DFT results

Si2GeSn(11-20) surface (R3m, rhombohedral), 4.1 Å thick hydrogen-passivated film; DFT-PBE; electron affinity: 3.10 eV
rhombohedral GeTe(11-20) surface, film thickness 10.4 Å; BLYP; electron affinity: 3.86 eV; vs measured: GeTe (R3m): electron affinity = 4.2 eV (2e+20 carriers per cm³, from Al-Al2O3-GeTe junction, tunnelling)
w-AlN(10-10) surface, film thickness 5.4 Å; rSCAN; electron affinity: 3.01 eV; vs measured: AlN (wurtzite, P63mc): electron affinity = 1.9 eV (298 K)
KRbAu2(110) surface (Fm-3m, cubic), film thickness 14.5 Å; DFT-HSE06; electron affinity: 2.79 eV
HfZrSe4 (C2/m, monoclinic), 2D form, layer count 1; DFT-PBE; electron affinity: 5.09 eV
wurtzite GaSb (P63mc), (10-10) surface, 14.9 Å film; DFT (LDA); electron affinity: 4.08 eV; vs measured: GaSb (F-43m): electron affinity = 4.06 eV (approximate value)
Si5C(100) surface (I-4m2, tetragonal), 7.1 Å thick hydrogen-passivated film; DFT-r2SCAN; electron affinity: 3.84 eV
MgCdCl4, V_Cd (q = 0) defect in a sheet, 24 atoms/cell; HSE03; electron affinity: 5.47 eV
GeSb2Se2Te2 (R3m, rhombohedral), 2D form, layer count 1; DFT (LDA) (remark: doubtful); electron affinity: 5.12 eV
beta-KBiS2(11-20) surface, film thickness 4.2 Å; HSE06@PBE; electron affinity: 1.99 eV
AlInO3(11-20) surface (R3c, rhombohedral), film thickness 7.8 Å; PBE+D3(BJ); electron affinity: 5.00 eV
YAl3N4(010) surface (Cm, monoclinic), film thickness 4.9 Å; DFT-PBE; electron affinity: 2.81 eV
MgHg2Te3(100) surface (I-4m2, tetragonal), film thickness 6.9 Å; DFT-r2SCAN; electron affinity: 3.98 eV
ScSbSe2Te, 2D form; DFT (LDA) (remark: doubtful); electron affinity: 5.08 eV
Mo2Te3S (Cm, monoclinic), 2D form, N = 2 layers; DFT (LDA) (remark: doubtful); electron affinity: 4.82 eV
In2AlPAs2(010) surface (Cm, monoclinic), film thickness 8.4 Å; rSCAN; electron affinity: 3.94 eV
ScAlN2(110) surface (P4/mmm, tetragonal), film thickness 6.4 Å; DFT (LDA); electron affinity: 2.63 eV
monoclinic Ba2BiTaO6(010) surface, film thickness 12.1 Å; DFT-PBEsol; electron affinity: 2.72 eV
NaYAsBr (R3m), (11-20) surface, 8.2 Å film; r2SCAN+rVV10; electron affinity: 2.51 eV
GeBiSbTe4 (P21/m, monoclinic), 2D form, layer count 1; rev-vdW-DF2; electron affinity: 4.34 eV
WMoS2Se2 (Pm, monoclinic), 2D form, layer count 1; HSE06@PBE (remark: doubtful); electron affinity: 3.93 eV
Mg2CdHg2S2Te3 (Cm), (010) surface, 8.7 Å film; DFT (LDA); electron affinity: 4.24 eV
Mg5S4Te(100) surface (I-4m2, tetragonal), film thickness 8.3 Å; DFT-HSE06; electron affinity: 2.92 eV
rutile TiO2 (P42/mnm), (001) surface, 4.4 Å film; DFT-PBE; electron affinity: 3.98 eV; vs measured: TiO2 (rutile, P42/mnm): electron affinity = 4 eV (single crystal, derived from Au barrier height, assuming effective mass 9 m0, Au Schottky barrier)